We ran HISS on oxygen vacancy near the a-ZrO2/a-Al2O3 interface (5.7 Å deep in the a-ZrO2 layer measured from interface 1, bonded to 3 Zr) (remark: one site in one model; the glass itself may hold the carrier; the same calculation in HSE06 missed its lab check) and found that its defect level (+1/0) above E_V of a-ZrO2 is 5.15 eV.